Task: estimate the HSE06 hybrid DFT result for V6GeAs in Pm-3.
Answer: near-Fermi-level density of states (DOS, window half-width ≈ 0.4 eV) 0.631 states/eV per atom

Task: estimate the r2SCAN+D3(BJ) result for Mg substituting for Ga in BiGaO3 in P21/c (1 in 8).
Answer: net spin magnetic moment per cell 1 μ_B and highest spin moment of any atom 0.192 μ_B

Q: What does HSE06 hybrid DFT give for monoclinic Mo3WS3Te5 in Pm, #6?
A: The calculated maximum bandgap in the neighbourhood of the Fermi energy is 1.087 eV and the calculated energy of the lowest unoccupied state relative to the highest occupied state is 1.087 eV.

Q: What does HSE06 hybrid DFT give for the orthorhombic VCs3O2S2 (100) surface in Imm2, #44 (16.3 Å thin film)?
A: The ionisation energy is 4.61 eV.

Task: estimate the RS-DDH result for the point defect S_I (site 1 of 3) in monoclinic Be2CsI5 in C2, #5 (1-in-20 replacement).
Answer: calculated maximum bandgap in the neighbourhood of the Fermi energy 3.795 eV, calculated energy of the lowest unoccupied state relative to the highest occupied state 2.296 eV, net spin magnetic moment per cell 1 μ_B and highest spin moment of any atom 0.460 μ_B

Task: estimate the r2SCAN meta-GGA result for a neutral Al-on-Sc antisite in YSc2Al in P4/mmm (32-atom cell).
Answer: average outward relaxation of the first-neighbor shell around the defect -0.057 Å and maximum atomic displacement in the host lattice 0.134 Å

Task: estimate the r2SCAN meta-GGA result for Cl substituting for S (site 2 of 5) in MgCd4S5 in Cm (1 in 15) (remark: doubtful: the moment doesn't fit the electron count, so bands are partly filled on this k-mesh).
Answer: net spin magnetic moment per cell 0.552 μ_B and highest spin moment of any atom 0.024 μ_B

Task: estimate the WC result for the CsCl-type CoSc (110) surface (13.0 Å thin film).
Answer: net magnetization 0.15 Bohr magnetons per atom

Q: What does DFT (PBEsol) give for the monoclinic Bi3PS3 (010) surface in P2_1/m, #11 (10.2 Å thin film)?
A: The electron affinity (EA) is 4.55 eV.

Q: What does SG4 give for tetragonal GaCoZr4 in P4/mcc, #124?
A: The near-Fermi-level density of states (DOS, window half-width ≈ 0.4 eV) is 1.284 states/eV per atom.

Task: estimate the HSE06 hybrid DFT result for the tetragonal Cu2NiCo2 (110) surface in I4mm, #107 (6.9 Å thin film) (remark: doubtful: it includes the strain energy of another functional's geometry).
Answer: E_surf 1.54 J m-2

Task: estimate the r2SCAN+SOC result for the point defect Sn_Al (site 1 of 3) in monoclinic Al5GaAs4Sb2 in P2, #3 (1-in-10 replacement) (remark: doubtful: it includes the strain energy of another functional's geometry).
Answer: substitution energy 1.63 eV

Task: estimate the CHGNet 0.3.0 (machine-learned potential) result for cubic NaK3H4 in Pm-3m, #221.
Answer: average volume per atom 21.4 Å3/atom

Task: estimate the PET-MAD-S 1.6 (machine-learned potential) result for the point defect Bi_Ge in rhombohedral ZnGeSn2O6 in R3, #146 (1-in-4 replacement).
Answer: substitution energy -0.37 eV

Q: What does r2SCAN+SOC give for the (110) surface of Y2RhPd in Fm-3m (7.3 Å film) (remark: doubtful)?
A: The near-Fermi-level density of states (DOS, window half-width ≈ 0.2 eV) is 0.709 states/eV per atom.

Task: estimate the r2SCAN+D4 result for the point defect O_S in chalcopyrite CuBS2 (1-in-16 replacement) (remark: doubtful: it includes the strain energy of another functional's geometry).
Answer: substitution energy -1.49 eV

Task: estimate the r2SCAN meta-GGA result for the point defect Li_i^0 in orthorhombic Hg2Cd3S4Te in Imm2, #44 (30 atoms/cell).
Answer: maximum atomic displacement in the host lattice 0.383 Å

Q: What does DFT (PBEsol) give for a (010)-oriented film of CuY2Te (film thickness ~11 Å, plane indexed on the ordered lattice, Se replacing the outermost Te atoms)?
A: The vacuum work function is 3.31 eV.

Task: estimate the v2-sregTM result for the rhombohedral HgAsP (11-20) surface in R3m, #160 (5.2 Å thin film).
Answer: calculated min. direct gap 1.238 eV

Q: What does PET-OMat-S+D3(BJ) (machine-learned potential) give for the orthorhombic Al3Ga2P4As (010) surface in Imm2, #44 (7.8 Å thin film)?
A: The E_surf is 1.05 J m-2.

Q: What does TPSS give for the monoclinic BiOsSe (010) surface in P2_1/c, #14 (16.0 Å thin film)?
A: The ionisation energy is 4.39 eV.

Q: What does DFT (PBEsol) give for the tetragonal CdLiPSe4 (100) surface in I-4, #82 (12.4 Å thin film)?
A: The ionisation energy is 5.83 eV.

Q: What does HISS give for an isolated sheet of monoclinic WNb3Se8 in Cm, #8 (2L)?
A: The calculated bandgap is 0.00 eV.

Task: estimate the r2SCAN meta-GGA result for tetragonal NiPd3S4 in P4_2/m, #84.
Answer: cell parameter a 6.396 Å, lattice constant c 6.543 Å, volumetric mass density 6.281 g cm⁻³, average nearest-neighbor distance 2.248 Å and average nearest-neighbor distance around Ni (CN = 4) 2.190 Å

Q: What does SCAN give for the point defect V_Mo^0 in A15 Mo3Ge (32 atoms/cell)?
A: The near-Fermi-level density of states (DOS, window half-width ≈ 0.4 eV) is 0.491 states/eV per atom.

Q: What does vdW-DF2 give for the tetragonal VTlCs2Se4 (100) surface in I-42m, #121 (12.7 Å thin film)?
A: The calculated bandgap is 1.29 eV.

Q: What does DFT (PBEsol) give for In substituting for Pb (site 1 of 8) in Pb8S3Se3Te2 in Pm (1 in 16)?
A: The substitution energy is 0.56 eV.

Q: What does r2SCAN+D3(BJ) give for the point defect Ti_Sb (site 3 of 3) in trigonal SbTe in P-3m1, #164 (1-in-18 replacement) (remark: doubtful)?
A: The substitution energy is 0.81 eV.

Q: What does DFT (PBEsol) give for a neutral U vacancy in Ba2CaUO6 in P21/c (40-atom cell)?
A: The net spin magnetic moment per cell is 6 μ_B and the highest spin moment of any atom is 0.933 μ_B.

Task: estimate the HSE06 hybrid DFT result for Ti3Ni in Pm-3n.
Answer: near-Fermi-level density of states (DOS, window half-width ≈ 0.4 eV) 0.845 states/eV per atom

Q: What does vdW-DF2 give for a (110) film of Hf3SiN (about 10 Å thick (on the ordered crystal's own axes), with Ti for the outermost Hf)?
A: The near-Fermi-level density of states (DOS, window half-width ≈ 0.2 eV) is 0.729 states/eV per atom and the highest spin moment of any atom is 0.005 μ_B.

Q: What does DFT (PBEsol) give for the point defect Ge_Ga (site 2 of 2) in monoclinic Ga3Sc5 in C2/m, #12 (1-in-12 replacement)?
A: The substitution energy is -0.92 eV.